DFT results

crystal & symmetry & case & theory & remark & theoretical electronic band gap [eV] \\
\hline
(010) AuGaTe$_3$ surface & P$\bar{1}$ & 12.8 Å thick & DFT-PBEsol & doubtful: the gap is so narrow that the bands may be crossed or inverted & 0.0 \\
(110) TiRh$_4$Al$_5$ surface & P4/mmm & 8.3 Å thick & DFT-HSE06 & - & 0.0 \\
(110) CoPt$_3$ surface & Pmmm & 8.8 Å thick & DFT-r2SCAN & - & 0.0 \\
(110) ordered RhIn$_{0.2}$Al$_{0.8}$ surface & P4/mmm & 8.4 Å thick & DFT-PBEsol & - & 0.0 \\
(11$\bar{2}$0) BaAgBi surface & P$\bar{6}$m2 & 4.9 Å thick & vdW-DF2 & doubtful: the gap is so narrow that the bands may be crossed or inverted & 0.1 \\
(11$\bar{2}$0) MnRh$_3$Ga$_2$ surface & P$\bar{3}$m1 & 8.5 Å thick & HSEsol & - & 0.0 \\
(001) V$_3$Ru surface & Cmcm & 4.2 Å thick & DFT-HSE06 & - & 0.0 \\
(110) Hf$_3$TaNi$_2$ surface & Fmm2 & 4.4 Å thick & DFT-r2SCAN & - & 0.0 \\
(110) HfZr$_2$Zn$_3$ surface & P4/mmm & 9.3 Å thick & r2SCAN+SOC & - & 0.0 \\
(001) ScSbO$_4$ surface & P2$_1$/c & 13.2 Å thick & DFT (LDA) & - & 2.1 \\
RbSnCl3 & P21/m & (100) surface, 16.5 Å film & HSEsol & - & 4.1 \\
(11$\bar{2}$0) CsGeSbBr$_6$ surface & P312 & 7.2 Å thick & HSEsol & - & 3.5 \\
Y$_3$IrPd$_2$Al$_3$ & P$\bar{6}$2m & - & DFT-HSE06 & - & 0.0 \\
(010) K$_2$AgAuS$_2$ surface & C2/m & 12.6 Å thick & DFT-HSE06 & - & 3.0 \\
Ta2Rh2In & - & (001) film, about 8 Å thick (on the ordered crystal's own axes), with Nb for the outermost Ta & rVV10 & - & 0.0 \\
Ac$_4$Ag$_4$O$_4$SeS$_3$ & I4mm & - & HSEsol & - & 2.0 \\
Sc$_4$Pd$_2$Al & R$\bar{3}$m & - & DFT-HSE06 & - & 0.0 \\
InGaTe$_3$ & C2 & - & DFT-HSE06 & - & 1.1 \\
Zr$_3$CuP & Cmcm & - & DFT-HSE06 & - & 0.0 \\
(001) Ti$_6$Ru$_5$Ir surface & Immm & 19.4 Å thick & HISS & - & 0.0 \\
(010) ordered K$_{0.5}$Li$_{0.5}$CuCl$_2$ surface & I222 & 11.0 Å thick & DFT-HSE06 & - & 4.1 \\
(100) SrFeCoSi$_2$ surface & I$\bar{4}$m2 & 5.9 Å thick & DFT-HSE06 & - & 0.0 \\
1T-TaS2 & P-3m1 & sheet, 1 layer & rev-vdW-DF2 & - & 0.0 \\
(010) Ru$_2$CoNiGe$_4$ surface & Cm & 9.3 Å thick & DFT-HSE06 & - & 0.0 \\
FrKCl$_2$ & R$\bar{3}$m & - & HSE12s+SOC & - & 5.8 \\
Sr$_2$CuGe$_2$ & C2/m & - & DFT (LDA) & - & 0.0 \\
(11$\bar{2}$0) ordered Sn$_{0.25}$Ge$_{0.75}$ surface & R$\bar{3}$ & 10.3 Å thick & MS-B86bl & - & 0.0 \\
Sc$_3$BiTe$_2$ & Immm & - & DFT-HSE06 & - & 0.0 \\
LaCuS$_2$ & Pnma & - & sX-LDA & - & 2.6 \\
Mg2SSe & I-42d & (110) surface, 12.3 Å film & HISS & - & 4.4 \\
ScMn$_2$Al$_5$ & I4/mmm & - & PBEsol+DMFT & - & 0.0 \\
(001) Mg$_2$ZnO$_3$ surface & P4/nmm & 12.7 Å thick & HSE12s & - & 3.4 \\